Calculated properties

We ran vdW-DF2 on indium incorporated on the tin sublattice (InSn) in hexagonal SrCaPd4Sn2 [P-6m2, No. 187] (1 in every 8 substituted) (remark: doubtful: it includes the strain energy of another functional's geometry) and found that its substitution energy E_sub is -0.05 eV.

We ran SevenNet-0 (machine-learned potential) on lead incorporated on the vanadium sublattice (Pb_V) in cubic V3Co [Pm-3n, No. 223] (1 in every 24 substituted) and found that its substitution energy E_sub is 2.85 eV.

When bismuth incorporated on the silicon sublattice (BiSi) in monoclinic KLaSiSe4 [P2_1, No. 4] (1 in every 4 substituted) is calculated with DFT (PBEsol), the substitution energy E_sub is 2.48 eV.

We ran DFT (r2SCAN) on phosphorus incorporated on the sulfur sublattice (PS) (site 4 of 4) in triclinic Pt5S4Se3Te3 [P1, No. 1] (1 in every 8 substituted) (remark: doubtful: it includes the strain energy of another functional's geometry) and found that its substitution energy E_sub is 0.49 eV.

When Se substituting for Sb (next to 1 Al and 3 In) in InAl5P4Sb2 [P3m1] (1 in 6) is calculated with DFT (PBEsol), the substitution energy E_sub is -1.03 eV.

When zirconium incorporated on the hafnium sublattice (ZrHf) (site 2 of 2) in monoclinic trihafnium tetranitride [C2/m, No. 12] (1 in every 12 substituted) is calculated with N12 (remark: doubtful: it includes the strain energy of another functional's geometry), the substitution energy E_sub is 0.30 eV.

We ran DFT (PBEsol) on C substituting for B in CaYB2O6 [R-3] (1 in 8) and found that its substitution energy E_sub is 0.54 eV.

We ran DFT (PBEsol) on phosphorus incorporated on the oxygen sublattice (PO) (3-fold site) in orthorhombic cobaltous sulfate [Pnma, No. 62] (1 in every 32 substituted) (remark: not the ground state) and found that its substitution energy E_sub is 3.46 eV.

When molybdenum incorporated on the vanadium sublattice (Mo_V) in A15 V3Ni (1 in every 24 substituted) is calculated with DFT (PBEsol), the substitution energy E_sub is 0.33 eV.

We ran DFT (r2SCAN) on oxygen incorporated on the sulfur sublattice (OS) (site 1 of 3) in wurtz-stannite Ag2CdSiS4 (1 in every 16 substituted) and found that its substitution energy E_sub is -1.57 eV.

We ran DFT (r2SCAN) on platinum incorporated on the titanium sublattice (PtTi) in CsCl-type TiCo (1 in every 16 substituted) and found that its substitution energy E_sub is 0.07 eV.

When cadmium incorporated on the silver sublattice (CdAg) (site 2 of 5) in trigonal Pd4Ag5Sn3 [P3m1, No. 156] (1 in every 20 substituted) is calculated with SevenNet-0 (machine-learned potential), the substitution energy E_sub is -0.18 eV.

When boron incorporated on the nitrogen sublattice (B_N) (site 2 of 3) in rhombohedral Ti3VCN3 [R3m, No. 160] (1 in every 12 substituted) is calculated with DFT (r2SCAN), the substitution energy E_sub is 2.04 eV.

When niobium incorporated on the molybdenum sublattice (Nb_Mo) in hexagonal VMo2CrN4 [P-6m2, No. 187] (1 in every 8 substituted) is calculated with DFT (r2SCAN), the substitution energy E_sub is -1.17 eV.

When sulfur incorporated on the phosphorus sublattice (SP) (site 2 of 5) in monoclinic In4Ga2P5As [Cm, No. 8] (1 in every 15 substituted) is calculated with r2SCAN+D3(BJ) (remark: doubtful), the substitution energy E_sub is 0.24 eV.

We ran r2SCAN+SOC on substitutional rhodium (RhTi) (11-fold site) in ω-titanium (1 in every 36 substituted) and found that its substitution energy E_sub is -1.16 eV.